DFT results

PBEsol ΔSCF on r2SCAN geometries gives Re on Mo's site next to Se on S's site in 2H-MoS2 in P63/mmc (2H polytype, at the measured lattice, charge +1, atom: Re with 5 S at 2.38 Å and 1 Se at 2.50 Å, part of the defect) (remark: such values missed their lab check, which had only other elements; the frozen core may make Re's shifts too large) a Re 4f BE shift referenced to the rhenium-on-molybdenum defect with charge +1 of -0.09 eV.